First-principles data

At the r²SCAN level, a ZnCu2CaBa2O6(101) slab (space group P4/mmm, #123) (7.3 Å thick film) shows a nearest-neighbor distance averaged over all atoms of 2.029 angstrom, a film thickness (nucleus to nucleus) of 6.904 angstrom and a shortest interatomic contact of 1.790 angstrom.
At the HSE level, Rh at the Sn position in perovskite barium stannate (1 out of 8) (remark: doubtful) shows a calculated width of the largest electronic gap close to EF of 1.705 eV. Measurements on undoped BaSnO3 (perovskite, Pm-3m) find a band gap of 3.1 eV.
At the MS1 level, a Zn3Mg2S3Te2(11-20) slab (space group R3m, #160) (8.2 Å thick film) shows a CBM depth below vacuum of 3.09 eV.
At the GGA-PBEsol level, a neutral Ga monovacancy in Ga4SrBaO8 (space group Imm2, #44) (vs. pure elements, 28 atoms/cell) shows a formation energy E_f of 9.71 eV.
At the HSE level, an InCuCa(10-10) slab (space group P-62m, #189) (12.7 Å thick film) shows a near-Fermi-level density of states (DOS, window half-width ≈ 0.2 eV) of 0.482 states/eV per atom.
At the HSE level, Mn at the Ir position in L12 Ir3Ta (1 out of 24) (remark: doubtful) shows a total magnetization of the cell of 3.212 μB.
According to r²SCAN, Lu substituting for Sc (site 2 of 2) in Sc4ZnC2Bi (space group P-6m2) (1 in 16) has a substitution energy E_sub of -0.03 eV.
At the GGA-PBEsol level, a Co3Mn(11-20) slab (space group P-6m2, #187) (6.1 Å thick film) (remark: doubtful: the cells may differ in a second way, such as a distortion that only some of them made, so their differences needn't come from the stated change) shows a surface energy γ of 3.28 J m-2.